First-principles data

r2SCAN+rVV10 predicts that a surface Ti atom (bonded to 3 O and 3 N; 1.1 Å below the surface's top heavy atom; one of 12 alike) of O-terminated TiN(111) (1 ML of O on the sites of the next N layer, with H on one third of the O atoms) (remark: an idealized termination) has a d_min(Ti–O) of 1.97 Å, a max. Ti-O bond distance of 2.13 Å, a d_min(Ti–N) of 2.03 Å and a max. Ti-N bond distance of 2.12 Å.

r2SCAN+rVV10 gives a surface Ti atom (bonded to 5 O and F; 2.8 Å below the surface's top heavy atom; one of 6 alike) of fluorinated anatase TiO2(101), with 5.2 terminal F and 5.2 bridging F per nm² a d_min(Ti–O) of 1.86 Å, a max. Ti-O bond distance of 2.00 Å and a Ti–F bond length of 1.98 Å.